Computed values

Crystal & System & Functional & Remark & Result \\
\hline
HCOOH(a) → HCO(a) + OH(a) on iodine-precovered molybdenum (321) at 5.4 I nm⁻² & periodic surface cell of 1.11 square nanometres & RPBE//rev-vdW-DF2 & not checked against measurements; the layer rearranges into a higher form than its reference, and a lower one may exist & ΔE_rxn (species adsorbed separately) -1.53 eV \\
gas-phase reactant complex of MoOF4 + CH3CH(CH3)OH -> MoO(CH3CH(CH3)O)F3 + HF (protolysis) & calculated as a singlet & ωB97X-D3(BJ) & - & ΔS with respect to the free reactants at 298 K and 1 bar -160.6 J/(mol K); overall charge on the first reactant's atoms by Hirshfeld (stockholder) partitioning -0.18 e \\
the gas-phase ligand exchange SnCl4 + SiF4 → SnCl3F + SiClF3 & - & transition-state theory with Eckart tunneling on ωB97M-V//ωB97X-D3(BJ) & not checked against measurements & log10 of the bimolecular rate constant in cm³/(molecule·s) at 100 °C (high-pressure limit) -31.3; log10 of the bimolecular rate constant in cm³/(molecule·s) at 200 °C (high-pressure limit) -27.7; log10 of the bimolecular rate constant in cm³/(molecule·s) at 300 °C (high-pressure limit) -25.2; log10 of the bimolecular rate constant in cm³/(molecule·s) at 400 °C (high-pressure limit) -23.5 \\
amorphous gallium zinc oxide with an atomic Ga:Zn ratio of 1:2 & O atom (bonded to 1 Ga and 3 Zn; 3.75 Å from the defect) at an O vacancy holding one H (charge -1; as H on metal; the missing O was bonded to 1 Ga and 3 Zn; nearest metals Zn at 1.8 Å, Zn at 1.9 Å, Ga at 2.3 Å, Zn at 2.4 Å and Zn at 3.3 Å) & r2SCAN & such values missed their lab check; a learned potential made the glass; metals trap two of the electrons, and in HSE06 such forms are almost never as stable as charge +1; includes a lasting rearrangement of the glass & ¹⁷O quadrupole coupling constant (C_Q) 2.71 MHz; EFG asymmetry parameter η 0.62 \\